First-principles data

formula, case, method, remark, smallest-magnitude ¹¹B A-tensor principal component [MHz], intermediate-magnitude principal value of the ¹¹B hyperfine tensor [MHz], largest-magnitude principal value of A(¹¹B) [MHz], core contribution to A_iso(¹¹B) [MHz]
c-BN, "boron self-interstitial, charge +2, spin 1/2, about C3v symmetry, nucleus: B with 4 N at 1.55 to 1.59 Å, 2.48 Å from the atom with the most spin", HSE06, this charge is never the stable one; in a test radical the isotropic part was over 25% off the all-electron value, 14.6, 14.6, 18.5, 1.19